Simulation summary

Formula  Symmetry  Method  Shear modulus G [GPa]  Elastic modulus [GPa]  Poisson ratio  Mass per unit volume [g/cm3]  Bulk modulus under hydrostatic loading [GPa]  A^U
orthorhombic Pr3NiGa10  Pmmm  r2SCAN meta-GGA  58.1  142  0.22  7.05  83.1  0.08
orthorhombic Sc6Ru5Ga  Immm  r2SCAN meta-GGA  64.9  169  0.30  7.04  140  0.06
CsHg5Cl11  C2/m  r2SCAN+rVV10  8.1  20.8  0.28  5.38  15.8  0.45
RuMo2Se4  P-1  r2SCAN meta-GGA  31.2  76.9  0.23  6.64  47.3  2.0
monoclinic NiHf2S4  Cm  r2SCAN meta-GGA  46.4  117  0.26  6.80  78.6  0.79
trigonal ZnTiTeO6  P-31c  r2SCAN meta-GGA  55.4  147  0.33  5.59  137  1.1
orthorhombic ZrTaSi  Pnma  r2SCAN meta-GGA  99.6  250  0.26  9.27  170  0.41
monoclinic Cs2Li2PaTe4  C2/m  r2SCAN+rVV10  14.2  35.8  0.26  5.28  24.7  0.26